| Compound | Symmetry | Case | Theory | Remark | Result |
|---|---|---|---|---|---|
| gaseous EtCOOH | - | name: propionic acid | r²SCAN-D4//ωB97X-D3(BJ) | this method's mean absolute error is over its lab check's limit | IP_vert 10.36 eV |
| monoclinic HfO2 | - | H(i)–Ca(Hf) complex, charge -1, C1 symmetry, atom: the defect's H, with 1 O, 1 Ca and 1 Hf as neighbours | DFT-r2SCAN | - | H···O distance to the nearest acceptor that the O–H bond points toward 1.74 Å; donor–acceptor distance d(O···O) for the closest acceptor faced by O–H 2.64 Å; O–H···O bond angle for the closest acceptor that O–H points towards 148 degrees |
| reaction Ru(CH3C(CH)CHC(CH2)CH3)(dmpd)* → Ru(dmpd)* + CH3C(CH)CHC(CH2)CH3* on Ru(10-15) | - | dmpd: 2,4-dimethylpentadienyl | harmonic transition-state theory on r²SCAN+rVV10//rev-vdW-DF2 | the same calculation in rev-vdW-DF2 missed its lab check on barriers; the barrier may be far too high, as the path may not begin at the reactant's lowest pose | base-10 logarithm of the forward reaction rate constant in s⁻¹ at 200 °C 0.6; base-10 logarithm of the forward reaction rate constant in s⁻¹ at 300 °C 2.9; base-10 logarithm of the forward reaction rate constant in s⁻¹ at 400 °C 4.5; log10 of the reverse reaction rate per site in s⁻¹ at unit coverages and 300 °C -2.1 |
| (111)-oriented SrTiO3/CaTiO3 perovskite superlattice | - | 1 and 3 cation planes in turn, stress-free, space group P21, pseudocubic axes a ≤ b ≤ c, single domain at 0 K and fixed strain | r²SCAN+rVV10 with PBEsol's Born charges and ε∞ | this method missed its lab check; functionals disagree on how polar it is; the cell is polar, so this may be a frozen ferroelectric's response; omits the quantum motion that keeps real SrTiO3 non-polar | smallest eigenvalue of the static dielectric tensor 224; intermediate principal component of the diagonalized static dielectric tensor 357; static dielectric constant κ along the highest-permittivity principal axis 406 |
| reaction Ru(CO)4* → Ru(CO)3* + CO* on Al-terminated RuAl(100) precovered with 3.7 C2H5 per nm² | - | 1.07 nm² surface supercell | rev-vdW-DF2 | the layer rearranges into a higher form than its reference, and a lower one may exist | Ru-C bond length in the transition state (breaking bond) 2.76 Å; rigid-slab imaginary frequency at the first-order saddle point, given as a positive number 55 cm⁻¹; q_Bader(ads) at the TS -2.47 e; zero-point energy contribution to the forward activation barrier -0.02 eV |
| β-Si3N4(0001) surface bearing 6.0 NH2 and 6.0 NH per nm², with adsorbed SF4 | - | intact molecule, surface coverage 0.67 nm^-2 | r²SCAN+rVV10 | - | shortest adsorbate–surface S–N distance 2.29 Å; largest change in sulfur-fluorine bond length on adsorption 0.075 Å |
| the gas-phase reaction RhCp(CO)(PMe3) → RhCp(CO) + PMe3 | - | - | a collision-limit estimate on ωB97M(2)//PBE0-D3(BJ) | not checked against measurements; a ground state's spin is unsure | maximum possible log10 k∞ at 200 °C, k∞ in s⁻¹ -10.5; maximum possible log10 k∞ at 300 °C, k∞ in s⁻¹ -5.3; maximum possible log10 k∞ at 400 °C, k∞ in s⁻¹ -1.7 |
| amorphous multicomponent oxide with In, Ga and Zn cations in a mole ratio of 3:2:1 | - | In atom (neighbours O at 2.08, 2.16, 2.20, 2.25, 2.26 and 2.30 Å; nearest metal In at 3.09 Å; 4.39 Å from the defect) at an O vacancy holding two H (charge +1; as H2; the missing O was bonded to 2 In, 1 Ga and 1 Zn; nearest metals Ga at 2.0 Å, Zn at 2.6 Å, In at 2.8 Å, In at 3.1 Å and In at 3.6 Å) | LAK on r²SCAN geometries | not checked against measurements; a learned potential made the glass; it may ionize in a larger cell; the isotropic part lacks core polarization; this form is never the stable one in HSE06 | ¹¹⁵In isotropic hyperfine coupling constant 43.8 MHz; ¹¹⁵In A-tensor principal value (smallest by absolute value) 42.4 MHz; intermediate-magnitude principal value of the ¹¹⁵In hyperfine tensor 42.8 MHz; principal value of A(¹¹⁵In) with the largest magnitude 46.1 MHz |
| the gas-phase ion-pair formation e⁻ + GaCl3(PMe3) → GaCl2(PMe3)⁺ + Cl⁻ + e⁻ | - | - | ωB97M-V//ωB97X-D3(BJ) | not checked against measurements | 0 K thermochemical limit for the reaction 6.88 eV |
| the aqueous cleavage of the Si-O bond of Si(CH(CH3)2)(OH)2-OSiH3 (a cluster model of a low-k film or a silane's monolayer) by water | - | 3 further explicit waters, in pure water, associative path | ωB97M-V/SMD//B3LYP-D4 | this method missed its lab check | ΔG of the reactant complex vs. separated reactants (25 °C) 11.0 kJ mol⁻¹; Gibbs energy of the addition intermediate at 25 °C measured from the isolated reactants 112.1 kJ mol⁻¹; relative Gibbs energy of the post-reaction complex (25 °C, separated reactants as zero) 30.6 kJ mol⁻¹ |
| single Zr atom adsorbed on bare Si(100) in the p(2×2) asymmetric-dimer reconstruction | - | - | r²SCAN+rVV10 | - | shortest distance to an Si atom at the most stable adsorption site 2.53 Å; vertical distance above the outermost atom of the clean surface, at the minimum-energy site 0.70 Å; atoms-in-molecules (AIM) charge at the lowest-energy site 1.44 e; absolute value of the Hirshfeld-projected spin moment on the adatom, most stable site 0.00 μ_B |
| WOBr2/W(110) | - | - | r²SCAN+rVV10//rev-vdW-DF2 | the same calculation in rev-vdW-DF2 missed its lab check; some starts fell apart, so it may be short-lived | chemisorption or physisorption energy (negative if bound) -5.64 eV; formation energy ΔEf with respect to solid tungsten and gaseous HBr, H2O and H2 -4.23 eV |
| low-density amorphous InGaZnO4 (5.53 g/cm³) | - | O atom (bonded to 1 In and 2 Ga; to 1 In, 2 Ga and 1 Zn without the defect; 3.49 Å from the defect) at an O vacancy (charge +2; the missing O was bonded to 2 In and 1 Ga; nearest metals In at 2.5 Å, Ga at 3.0 Å, In at 3.0 Å, Zn at 3.1 Å and In at 3.3 Å) | LAK on r²SCAN geometries | such values missed their lab check; a learned potential made the glass | electric quadrupole coupling constant C_Q of the O-17 nucleus 3.46 MHz |
| gaseous CFCl2Br⁻ | - | doublet, anion of: bromodichlorofluoromethane | ωB97X-D3(BJ) | - | Hirshfeld atomic charge of C -0.02 e; Hirshfeld atomic charge of F -0.11 e; per-atom Cl Hirshfeld charge -0.12 e; Hirshfeld atomic charge of Br -0.62 e; C Hirshfeld spin population 0.47; F Hirshfeld spin population 0.05 |
| CH3CHCH* + O* → CH3CHC* + OH* on Co(0001) | - | - | rev-vdW-DF2 | - | C-H bond length in the transition state (breaking bond) 1.41 Å; transition-state H–O distance for the bond being formed 1.31 Å; rigid-slab imaginary frequency at the first-order saddle point, given as a positive number 1492 cm⁻¹; q_Bader(ads) at the TS -1.18 e; zero-point energy contribution to the forward activation barrier -0.12 eV |
| amorphous In-Ga-Zn oxide (In:Ga:Zn = 2:1:3) | - | Zn atom (bonded to 5 O at 1.96 to 2.16 Å), defect-free, quenched sample 2 | r²SCAN with semicore states | such values missed their lab check; a learned potential made the glass | electric quadrupole interaction constant C_Q(⁶⁷Zn) 31.7 MHz |
| PtAl | P213 | free-standing 1.03 nm thick (110) film, 18 atomic layers, both faces Al-terminated and cut 0.65 Å above the next Al/Pt layer, 300 K, current along [1-10] | PBEsol + non-self-consistent spin-orbit coupling on rescaled r²SCAN geometries | not checked against measurements | width-normalised ballistic conductance for a chemical potential shift of -0.2 eV 5.48 G₀/nm; width-normalised ballistic conductance for a chemical potential shift of -0.1 eV 5.19 G₀/nm; width-normalised ballistic conductance for a chemical potential shift of +0.1 eV 4.75 G₀/nm; width-normalised ballistic conductance for a chemical potential shift of +0.2 eV 4.77 G₀/nm |
| SrHfO3 in the perovskite structure with 1 H_i and 1 Hf-site Sc per 8 f.u. | - | most stable configuration found, fully relaxed, P1 symmetry, pseudocubic a ≤ b ≤ c | DFT-PBEsol | not checked against measurements | a-axis length 4.062 Å; cell length b 4.080 Å; c 4.083 Å; volume per f.u. 67.66 Å³; average bond angle at the anions bridging octahedra 155.9 degrees; largest deviation of α, β or γ from 90° 0.6 degrees |
| scission of SiClI* into SiCl* and I* on the (100) face of the δ phase of Ni2Si terminated by Ni (axes b < a < c) | - | - | harmonic transition-state theory on optB88-vdW//rev-vdW-DF2 | the same calculation in rev-vdW-DF2 missed its lab check on barriers; an adsorbate has partly split; the saddle has no imaginary mode on a rigid slab | base-10 logarithm of the forward reaction rate constant in s⁻¹ at 200 °C 8.7; base-10 logarithm of the forward reaction rate constant in s⁻¹ at 300 °C 9.4; base-10 logarithm of the forward reaction rate constant in s⁻¹ at 400 °C 9.9 |
| clean Mo(110) surface | - | reaction Mo(cht)(CO)3 → Mo(cht)(CO)2* + CO* (Mo(cht)(CO)3 = tricarbonyl(cycloheptatriene)molybdenum) at a full inhibitor layer of pyridine (bound by pyridine → C5H4N* + ½ H2; 4.6 per nm²), 1.54 nm² surface unit cell | r²SCAN+rVV10 | not checked against measurements; a spectator ligand has slipped on or left its metal; from a constrained structure, not a true saddle; the inhibitors move aside, over an unknown barrier; the top may be a constrained point on the way into the layer | transition-state level, with the zero of energy at the separated reactants 2.39 eV; ETS(inhibited) − ETS(uninhibited), each at its best site 8.00 eV |
| surface reaction Al(Me-amd)I(ads) → Al(Me-amd)(ads) + I(ads) on RhAl(110) with mixed Al/Rh termination | - | Me-amd: N,N'-dimethylacetamidinate | harmonic transition-state theory on RPBE//rev-vdW-DF2 | - | log10 of the reverse reaction rate per site in s⁻¹ at unit coverages and 300 °C 8.5 |
| fluorinated α-Al2O3(0001) with 15.3 F/nm² | - | ligand transfer F* + BCl3 → Cl* + BFCl2, which hands Cl to a top Al atom (originally bonded to 3 O and 3 F), surface unit cell of 1.37 nm² | r²SCAN+rVV10 | not checked against measurements; a surface atom is also pulled from its site; the product has a lower form | energy of the separated products relative to the separated reactants 2.26 eV; energy to desorb the gaseous product 0.47 eV |
| zinc-blende Ge0.5Si0.5 | - | point defect O(Ge), ordered structure, neutral defect, O relaxed off-site, resembling an interstitial–vacancy pair | r²SCAN + T-matrix and Boltzmann transport | this method missed its lab check; the real, disordered material conducts heat much less well | defect concentration at which κ_latt(300 K) is 10% below its defect-free value 1.1e+18 per cm³; defect concentration at which κ_latt(300 K) is 50% below its defect-free value 1.8e+19 per cm³ |
| (10-12)[1-210] symmetric tilt grain boundary in hcp Ti | - | - | DFT-r2SCAN | not checked against measurements; r2SCAN puts another bulk phase lower | work of separation (W_sep) 3.67 J/m2 |
| CsCl-type NiAl | - | point defect Ru(Ni) | DFT-PBEsol | not checked against measurements | trace of the relaxation volume tensor 3.6 Å³; dE_f/dε for biaxial strain in the (001) plane, tension positive -27 meV/%; strain coefficient of the formation energy for uniaxial stress along [100], tension positive -8 meV/% |
| Sc-doped wurtzite GaN with Sc on 33.3% of cation sites, confined to alternate (0001) planes | - | Ga32Sc16N48 periodic cell, no epitaxial constraint, relaxed lattice | DFT (LDA) | not checked against measurements | open-circuit longitudinal sound velocity along the c axis 7.28 km/s |
| free-standing (001) slab of monoclinic (P21/c) ZrO2 with 8 cation layers | - | clean surface | r²SCAN+rVV10 | not checked against measurements; the k-mesh can miss a band edge | mean IE of the two faces 7.32 eV; χ (mean of both faces) 3.37 eV; calculated energy band gap (counting any surface states) 3.95 eV |
| perovskite KNbO3 | - | (001) film at +1% biaxial strain, space group Amm2, pseudocubic axes a ≤ b | DFT (LDA) | not checked against measurements | average Nb polar off-centering along a 0.116 Å; average Nb polar off-centering along b 0.116 Å; mean Nb polar displacement along the c axis 0.000 Å |
| rhombohedral KCu4As2 | R-3m | - | DFT-r2SCAN | - | a-axis length of the hexagonal cell 4.084 Å; hexagonal lattice constant c 25.893 Å |
| amorphous multicomponent oxide with In, Ga and Zn cations in a mole ratio of 1:1:2 | - | O atom (bonded to 1 Ga and 2 Zn; 2.68 Å from the defect) at an O vacancy holding one H (charge -1; as H on metal; the missing O was bonded to 1 In, 1 Ga and 2 Zn; nearest metals Zn at 2.0 Å, Ga at 2.0 Å, In at 2.1 Å, Zn at 2.3 Å and Zn at 3.4 Å) | DFT-r2SCAN | not checked against measurements; a learned potential made the glass; it may ionize in a larger cell; metals trap two of the electrons, and in HSE06 such forms are almost never as stable as charge +1; without the cell's charged background, about 0.2 eV higher per unit of positive charge; with the core hole its sign may differ | initial-state ΔBE(O 1s) vs. the O mean in the defect-free film -0.17 eV; defect-induced initial-state shift in the O 1s binding energy of the same atom 0.06 eV |
| gas-phase dissociative electron attachment e⁻ + SiMe2F → SiMeF + CH3⁻ | - | - | CCSD(T)//ωB97X-D3(BJ) | not checked against measurements | 0 K thermochemical limit for the reaction 2.25 eV |
| α-cristobalite SiO2(101) with 4.9 single silanols per nm² | - | etch step (*O)3TiF + H2O(g) → (*O)2TiF(OH)···*OH (H2O adding across the Ti-O back bond; Ti in place of the reacting Si atom), 1.63 nm² cell | transition-state theory on HSE06-D3(BJ)//r²SCAN+rVV10 with a ωB97M-V cluster correction | r2SCAN+rVV10 missed its lab check on barriers | base-10 logarithm of the reaction rate in s⁻¹ per unoccupied site, starting from the gaseous reactant at 1 Torr and 25 °C 0.1; base-10 logarithm of the reaction rate in s⁻¹ per unoccupied site, starting from the gaseous reactant at 1 Torr and 250 °C 0.9; base-10 logarithm of the reaction rate in s⁻¹ per unoccupied site, starting from the gaseous reactant at 1 Torr and 600 °C 1.5; base-10 logarithm of the first-order rate constant in s⁻¹ for reaction of the adsorbed reactant at 25 °C 1.8; base-10 logarithm of the first-order rate constant in s⁻¹ for reaction of the adsorbed reactant at 250 °C 6.6; base-10 logarithm of the first-order rate constant in s⁻¹ for reaction of the adsorbed reactant at 600 °C 9.2 |